We ran AM05 on Hf₂NSe [#160] and found that its DOS within ~0.2 eV of EF is 0.529 states/eV per atom and its Fermi-surface average of vF is 5.032 10⁵ m/s.
When Y₃AgZn₂ [#123] is calculated with vdW-DF2, the average volume per atom is 24.6 A^3/atom.
We ran HSE06 hybrid DFT on ordered GeAs₀.₂₅P₀.₇₅ [#107] and found that its DOS within ~0.2 eV of EF is 0.212 states/eV per atom.
We ran HSE06+D3(BJ) on BiSeCl [#160] and found that its calculated lowest direct band-gap energy E_dir is 1.973 eV.